{"compound": "ScTaO4", "space_group": "P-4m2", "system": "on the lattice of AlTaO4", "method": "DFT-PBEsol", "remark": "doubtful", "electron band mass [m_0]": 0.66}
{"compound": "HfTiPt2S8", "space_group": "C2/m", "method": "DFT-r2SCAN", "electron band mass [m_0]": 0.44}